With DFT-r2SCAN, we obtain for LaUBe26 (space group F432) an E_form of -0.13 eV per atom.